Computed values

- Nd3ReO7 (110) (Cmcm), top layer O, then O and Nd, from the bulk band edges: DFT-HSE06 (remark: 4f levels left out) electron affinity 1.6 eV
- cubic perovskite LaAlO3 (110), top layer a half-occupied layer of O, then LaAlO, from the bulk band edges: DFT-HSE06 electron affinity 2.5 eV
- K3Os(SO2)(CN)4·H2O (001) (P-1), top layer H (out of NH), then H, O, 2 K, 2 N, O, 2 C, N (out of NH) and S, from the bulk band edges: r²SCAN+rVV10 electron affinity 2.3 eV
- Gd4GeO8 (Pnma), (010) surface, ending in half a plane of O over half a plane of Gd, half a plane of Gd, half a plane of O and O, from the bulk band edges: DFT-r2SCAN electron affinity 1.0 eV
- double perovskite Sr2NdSbO6 (001), top layer O, then 2 Sr, from the bulk band edges: DFT-HSE06 (remark: 4f levels left out) electron affinity -0.2 eV
- La3SbSe6 (111) (Cmc21), top layer La, then Se, from the bulk band edges: DFT-HSE06 electron affinity 3.5 eV
- SnSO4 (001) (Pnma), top layer O, then O and S, from the bulk band edges: DFT-HSE06 electron affinity 2.9 eV
- hexagonal perovskite Ba3Cr2WO9 (10-12), top layer a half-occupied layer of Ba, then BaO2, from the bulk band edges: r²SCAN+U electron affinity 1.1 eV
- Zn4Te3Se (P-43m), (100) surface, ending in half a plane of Zn over 2 Te, from the bulk band edges: DFT-HSE06 electron affinity 3.4 eV
- TlBF4 (100) (Pnma), top layer F (out of BF3), then BF2 (out of BF3), TlF, TlF, BF3, BF3 and TlF, from the bulk band edges: DFT-HSE06 electron affinity 2.5 eV
- wurtzite-derived BeSiN2 (010), top layer BeSiN2, then BeSiN2, from the bulk band edges: DFT-HSE06 electron affinity 1.1 eV
- Ca2B2O5 (001) (P212121), top layer O, then Ca, from the bulk band edges: DFT-HSE06 electron affinity 0.6 eV
- SrAs2O6 (10-11) (P63/mcm), top layer O, then O and As, from the bulk band edges: DFT-r2SCAN electron affinity 3.8 eV
- Li2SnTeO6 (010) (Pnn2), top layer O, then 2 O, from the bulk band edges: DFT-HSE06 electron affinity 4.8 eV
- Cu2MgSiSe2S2 (30-1) (C2), top layer CuSeS, then MgSi, from the bulk band edges: DFT-HSE06 electron affinity 3.6 eV
- Sr2BN2I (001) (P21/m), top layer SrNI, then B, from the bulk band edges: DFT-HSE06 electron affinity 1.2 eV